Calculated properties

rev-vdW-DF2 predicts that the band of the bend of CH bonded to three C (mixed with the motion of the slab's own bonds; 8 modes per cell) at the reacting site after the step C-H* + MoO2Cl2 → C-MoO2Cl* + HCl on diamond(111), with one H on each top C atom (0.9 nm² cell) (remark: not checked against measurements; the product may have lower forms) has an IR intensity per cell with the field normal to the surface of 2.0 km/mol.

DFT-PBEsol gives the band of the bend of OH bonded to Si (3 modes per cell) at the reacting site before the step O-H* + SiMe3(NMe2) → O-SiMe3* + HNMe2 on 4H-SiC(0001) passivated with one OH group per surface silicon (cell covering 1.0 square nanometres) (remark: not checked against measurements; an idealized termination) an IR intensity per cell with the field normal to the surface of 99 km/mol.

DFT-PBEsol predicts that the band of the O-H stretch of OH bonded to two Al (the lower in wavenumber of 2 such; 2 modes per cell) at the reacting site before the step O-H* + Hf(MeCp)2Me(OMe) → O-Hf(MeCp)2(OMe)* + CH4 on (0001)-oriented α-Al<sub>2</sub>O<sub>3</sub> with a hydroxylated surface (15.3 bridging OH sites/nm²) (cell covering 1.4 square nanometres) (remark: not checked against measurements) has an IR intensity per cell with the field normal to the surface of 14 km/mol.

DFT-PBEsol predicts that the band of the bend of CH bonded to two C and Hf (the 5th highest in wavenumber of 5 such; 3 modes per cell) at the reacting site before the step O-H* + O-Hf(C5H5)(NMe2)2* → (O)2Hf(C5H5)(NMe2)* + HNMe2 (earlier: HfCp(NMe2)3 binds at O-H and loses NMe2 as HNMe2) on amorphous SiO2 with 4.1 OH per nm² (1.5 nm² cell) (remark: not checked against measurements; one small patch, and a learned potential made the glass) has an IR intensity per cell with the field normal to the surface of 80 km/mol.

DFT-PBEsol predicts that the band of the antisymmetric Ge-H stretch of GeH3 bonded to Ge (2 modes per cell) at the reacting site after the step GeH4(g) → GeH3* + H* (at neighbouring atoms of two dimers in one row (bare Si and bare Ge)) on pristine Si(001)(2×1) (cell covering 2.4 square nanometres) (remark: not checked against measurements; the product may have lower forms) has an IR intensity per cell with the field normal to the surface of 4.4 km/mol.

DFT-PBEsol gives the band of the symmetric N-H stretch of weakly hydrogen-bonded NH2 bonded to Si (4 modes per cell) at the reacting site before the step N-MoF5* + NH3 → N-MoF4(NH2)* + HF (earlier: MoF6 binds at N-H and loses F as HF; one surface proton had also moved) on β-phase Si<sub>3</sub>N<sub>4</sub> (0001) surface with areal densities of 6.0 NH<sub>2</sub>/nm² and 6.0 NH/nm² (cell covering 1.5 square nanometres) (remark: not checked against measurements) an IR intensity per cell with the field normal to the surface of 19 km/mol.

DFT-PBEsol predicts that the band of the bend of SiH bonded to two Ge and Si (2 modes per cell) at the reacting site after the step SiH4(g) → SiH3* + H* (at the two atoms of one dimer (bare Si and bare Si)) on clean Si0.25Ge0.75(001)-2×1 (cell covering 2.5 square nanometres) (remark: not checked against measurements; the product may have lower forms) has an IR intensity per cell with the field normal to the surface of 0.1 km/mol.

rev-vdW-DF2 gives the band of the O-H stretch of OH bonded to two Hf (one mode per cell) at the reacting site before the step O-H* + O-HfCl3* → (O)2HfCl2* + HCl (earlier: HfCl4 binds at O-H and loses Cl as HCl) on hydroxylated (-111)-oriented monoclinic HfO<sub>2</sub> surface with 2.3 × 10¹⁴ terminal and 2.3 × 10¹⁴ bridging OH per cm² (cell covering 1.3 square nanometres) (remark: not checked against measurements) an IR intensity per cell with the field normal to the surface of 1.1 km/mol.